DFT results

Ni2H in P-3m1, neutral Ni vacancy, 27-atom cell / DFT (r2SCAN) / density of states within about 0.4 eV of the Fermi level: 0.913 states/eV per atom / spin polarisation near the Fermi level: -58.48 % / largest spin moment on one atom: 0.572 μB